{"compound": "SiO2 on Si(111)", "system": "Si atom (bonded to 1 H at 1.50 Å and 4 O at 1.65 to 1.78 Å; bonded to the added H; 5.1 Å into the amorphous SiO2 from the interface) at interstitial H (charge -1; 6.0 Å into the amorphous SiO2 from the interface) in a stack", "method": "PBEsol ΔSCF on HSE06 geometries", "remark": "atoms' shifts narrowly missed their lab check; one small model of the interface; the frozen core made Si's shifts 12% too large in test molecules; includes this model's interface dipole", "silicon 2p core-electron binding energy relative to its average inside the Si with the defect absent [eV]": 1.63, "Si 2p initial-state shift with respect to the average binding energy in the interior of the silicon without the defect [eV]": -0.39, "final-state shift ΔE_FS(Si 2p) from the mean line inside defect-free Si [eV]": 2.02}